Crystal	Symmetry	Case	Theory	Remark	Result
zinc blende Zn0.67Mg0.33O with La on 4.17% of the cation sites and compensating vacancies on 2.08% of the cation sites	-	stress-free, one quasi-random Zn29Mg16La2O48 cell	r2SCAN+rVV10	not checked against measurements	cell length a 4.571 angstrom
cubic AlSb	F-43m, cubic	antimony recoil atom, [0.32 -0.48 1] recoil in a 144-atom cell at 0 K, 4-fold Al coordination, launched 26° from the vector to a bonded neighbour, initial line of flight passing 1.2 Å from the Al atom 2.4 Å ahead	r2SCAN molecular dynamics	-	peak displacement of the struck atom (6.91 eV recoil) 1.69 angstrom; peak displacement of the struck atom (8.29 eV recoil) 1.97 angstrom; peak displacement of the struck atom (9.95 eV recoil) 2.39 angstrom; peak displacement of the struck atom (11.9 eV recoil) 3.03 angstrom; peak displacement of the struck atom (13.1 eV recoil) 3.34 angstrom; peak displacement of the struck atom (14.3 eV recoil) 3.60 angstrom
m-ZrO2	-	defect pair of a Ti dopant on a Zr site and a Ge dopant on a Zr site, charge state 0	DFT-r2SCAN	such values missed their lab check	O 1s initial-state CLS (binding-energy scale, perfect-crystal reference) of one atom at a distance of 3.1 Å from the defect centre 0.24 eV; O 1s initial-state CLS (binding-energy scale, perfect-crystal reference) of one atom at a distance of 3.4 Å from the defect centre -0.70 eV; initial-state O 1s core-level binding energy shift relative to pristine bulk for an atom 3.8 Å from the defect center (3rd highest value among 3 inequivalent site types at that distance) 0.09 eV; O 1s BE(defective) − BE(pristine), initial state only, single atom, 2nd highest value of 3 kinds of site at 3.8 Å from the defect centre 0.21 eV; initial-state O 1s ΔBE referenced to the defect-free host (1 atom, distance to defect center 3.8 Å, algebraic maximum over 3 nonequivalent sites at that distance) 0.53 eV; O 1s initial-state CLS (binding-energy scale, perfect-crystal reference) of one atom at a distance of 4.1 Å from the defect centre -0.08 eV
alpha-quartz SiO2	-	defect pair of H in an interstitial position and a S dopant on an O site, net magnetization 1 μB (q = 0), 0 μB (q = -1), metastable geometry for q = 0	DD-r2SCAN	one charge is never the lowest (negative U)	charge-state transition level (−1/0) referenced to the VBM 5.91 eV; charge-state transition level (−1/0) under the CBM 4.67 eV
(001)-oriented polar orthorhombic Hf0.5Zr0.5O2 (space group Pca2_1) between short-circuited (110)-oriented molybdenum electrodes	-	8 cation planes thick, ordered alloy, bcc Mo strained to the oxide's in-plane lattice, abrupt single-domain model, P relative to fluorite (cubic), polarization up, one extra O atom between cation planes 5 and 6 from the bottom, 79 Å² per O, neutral, plane index counted from the interface the polarization points away from	r2SCAN+rVV10	not checked against measurements; the added atom left the layer that it was put in; the defect may be spread over several sites	mean QTAIM charge of the cations in cation plane 1 2.47 e; mean QTAIM charge of the cations in cation plane 2 2.67 e; mean QTAIM charge of the cations in cation plane 3 2.67 e; mean QTAIM charge of the cations in cation plane 4 2.67 e; mean QTAIM charge of the cations in cation plane 5 2.67 e; mean QTAIM charge of the cations in cation plane 6 2.67 e
aqueous half-reaction [VOF(OH)2] + 2 H2O + H⁺ + e⁻ ⇌ [VOF(OH)(H2O)3]	-	-	PBE0-D3(BJ)/SMD//B3LYP-D4 with no outer waters	the same calculation in ωB97M-V/SMD missed its lab check; the method's mean absolute error on like measurements is 0.38 V	standard potential E° vs. SHE 0.40 V
clean bixbyite Sc2O3(111)	-	ligand transfer O* + SO2Cl2 → O-SO2Cl* + Cl*, which hands Cl to a top Sc atom (originally bonded to 5 O), 1.67 nm² surface cell	rev-vdW-DF2//r2SCAN+rVV10	not checked against measurements; the ligand ends on another atom	reaction energy from the separated reactants to the product -2.79 eV; energy of reaction at the most stable site found, referenced to the separated reactants -3.10 eV
ZnF2(101)	-	reaction Zn* + 2 F* + 2 Al(CH3)3(g) → Zn vacancy + Zn(CH3)2(g) + 2 AlF(CH3)2(g) at a top Zn atom (originally bonded to 5 F), 1.32 nm² surface cell	rev-vdW-DF2//r2SCAN+rVV10	r2SCAN+rVV10 missed its lab check on which materials etch	overall reaction energy per atom removed 0.47 eV
monoclinic (P21/c) Hf0.5Zr0.5O2 with Gd on 6.25% of the cation sites, Si on 3.12% of the cation sites and compensating vacancies on 1.56% of the O sites	-	stress-free, one quasi-random Zr15Hf14Gd2SiO63 cell	DFT-HSE06	-	direction-averaged clamped-strain static permittivity 17.9; smallest principal component of the clamped static dielectric tensor 15.5; median principal value of the static relative permittivity tensor, constant strain 18.3; largest principal static dielectric constant at fixed strain 20.1
(001)-oriented polar orthorhombic ZrO2 (space group Pca2_1) between short-circuited (110)-oriented tungsten electrodes	-	8 cation planes thick, bcc W strained to fit the film, abrupt single-domain model, polarization counted from cubic fluorite, with 1/2 O removed and 1/2 N added for each outermost cation at its top interface, polarized away from the top interface, at the interface that the polarization points away from	r2SCAN+rVV10	not checked against measurements	distance between the film's outermost cation plane and the first electrode plane 2.84 angstrom; buckling of the interfacial electrode plane 0.31 angstrom; Bader charge per unit area of the electrode half nearer the interface 4.12 e/nm²; average net Bader charge of the outermost N in the film -1.48 e; average net Bader charge of the outermost O in the film -1.23 e; largest outward offset of the film's N from its terminal cation layer 1.61 angstrom
gas-phase dissociation P(NHMe)3 → P(NHMe)2 + NHMe	-	-	PBE0-D3(BJ)//ωB97X-D3(BJ)	not checked against measurements	energy required to break the bond at T = 0 K 3.12 eV
interstitial H in amorphous In-Mg oxide (In:Mg = 5:1)	-	charge +1, as a hydroxyl whose O is bonded to In at 2.13 Å, In at 2.14 Å, In at 2.30 Å, with the next O 1.42 Å from H	DFT-r2SCAN	a learned potential made the glass; this method's wavenumbers just missed their lab check	harmonic vibrational frequency of the O-H stretch 2309 cm-1; length of the O–H bond 1.035 angstrom; q_Bader(H) 0.63 e